Calculated properties

regular Al-O bond near the amorphous Al2O3/bixbyite In2O3(001) interface, 0.4 Å into the amorphous Al2O3 from interface 1, total charge 0, reaction: Al-O + H2O → Al-OH + H-O; HISS (remark: one path at one site in one model; the bonds that change differ from those named; an end point may not be fully relaxed; the path dips below its start; not checked against measurements); forward barrier 1.34 eV; reaction energy (final less initial state) 0.44 eV